According to scalar-relativistic r2SCAN, an isolated F⁰–Mg⁰ atom pair (unrestricted formalism, lowest electronic state obtained) has a ⟨S²⟩ at 0.4 Å of 3.75, a ⟨S²⟩ at 0.45 Å of 0.78, a ⟨S²⟩ at 0.5 Å of 0.78, a ⟨S²⟩ at 0.6 Å of 0.77, a ⟨S²⟩ at 0.7 Å of 0.77 and a ⟨S²⟩ at 0.8 Å of 0.76.